Calculated properties

compound & space group & method & remark & E$_{form}$ [eV per atom] \\
\hline
cesium potassium bismuth fluoride (CsKBiF$_{6}$) & P3m1, No. 156 & MS-PBEl & - & -2.32 \\
Ga$_4$InCuY & P4/mmm, no. 123 & MS1 & doubtful: it includes the strain energy of another functional's geometry & -0.35 \\
cadmium mercury zinc telluride (Cd$_{2}$Hg$_{2}$ZnTe$_{5}$) & Cm, No. 8 & r²SCAN & - & -0.41 \\
Rh-Pt-Zn compound RhPt$_{3}$Zn$_{4}$ & P4/mmm, No. 123 & GAM & - & -0.58 \\
Ba-Mg-Cu compound BaMgCu & P4/nmm, No. 129 & PBEsol & - & -0.01 \\
Zr-Au-Ag compound Zr$_{4}$AuAg & P4/mmm, No. 123 & rMS-RPBEl & - & -0.32 \\
BaSrLaRuO6 & R3 & rSCAN & not the ground state; doubtful: it includes the strain energy of another functional's geometry & -2.67 \\
In$_{6}$AsPS$_{4}$ & C2/m, No. 12 & HSE06 & - & -0.36 \\
Ca-Rh-Ni-Pb compound CaRhNiPb$_{2}$ & I$\bar{4}$m2, No. 119 & SOGGA & - & -0.09 \\
CsRbLiAlH$_{6}$ & P3m1, No. 156 & PET-MAD-S 1.6 (machine-learned potential) & - & -0.34 \\
C15b Laves phase MgSnCu$_{4}$ & - & PET-OMat-S (machine-learned potential) & - & -0.13 \\
barium gold oxide (Ba$_{5}$Au$_{2}$O$_{8}$) & I4/mmm, No. 139 & PBEsol & - & -2.00 \\
Sc4InC2S & P-6m2 & LDA & - & -1.03 \\
Ru-Ni compound Ru$_{2}$Ni & C2/c, No. 15 & PET-OMat-S (machine-learned potential) & - & 0.05 \\
Ir-Ni-Cu-Al compound IrNiCuAl$_{3}$ & P4mm, No. 99 & HSE06 & - & -0.71 \\
gallium aluminum phosphide (Ga$_{5}$AlP$_{6}$) & P3m1, No. 156 & HSE06 & doubtful: it includes the strain energy of another functional's geometry & -0.55 \\
Ba-Pd-Al compound BaPd$_{2}$Al & Pmmn, No. 59 & PET-OMat-S (machine-learned potential) & - & -0.72 \\
ordered Hf$_{0.75}$Zr$_{0.25}$ & Pmm2, No. 25 & PBEsol & - & 0.00 \\
Sr2HfS4 & Pbam & AM05 & doubtful: it includes the strain energy of another functional's geometry & -1.83 \\
NbOIBr$_{2}$ & C2, No. 5 & r2SCAN+D3(BJ) & - & -1.62 \\
tin lead silicide (SnPb$_{5}$Si$_{2}$) & Amm2, No. 38 & r2SCAN+SOC & - & 0.28 \\
LuSbS & I4/mmm, No. 139 & MACE-MPA-0 (machine-learned potential) & - & -1.19 \\
YIn2S3 & P-3m1 & HSE06 & - & -1.11 \\
Ca$_{2}$La$_{4}$Sn$_{2}$CN & I4/mmm, No. 139 & SCAN+rVV10 & - & -0.90 \\